DFT results

V_O in low-density a-InGaZnO4 (5.53 g/cm³), mean over O sites bonded to 1 In + 1 Ga + 2 Zn
functional: r2SCAN
remark: a learned potential made the glass; not checked against measurements
energy relative to the mean O site, charge state +2: 0.03 eV